DFT results

formula; space group; case; theory; remark; result
Hf1 Pd2 Sr1; P4/mmm; -; GGA-PBEsol; without LO-TO splitting; highest optical phonon frequency at Γ 162 cm^-1
ordered GaP0.8Sb0.2; Imm2; +0.5% biaxial strain in the (100) plane; HSE; -; V/N 22.0 Å^3/atom
Al1 In1 Mg1 Sc1; Pmmm; -; PET-OMat-S (machine-learned potential); -; lowest optical phonon frequency at Γ (imaginary shown as negative) 137.8 cm^-1
Ba2 Br6 Na1 Tl1; R3; -; WC; -; V/N 38.7 Å^3/atom